Calculated properties

ordered Ba0.5Sr0.5HfO3 in R3, rhombohedral | LDA | cell volume per atom 14.7 Å3/atom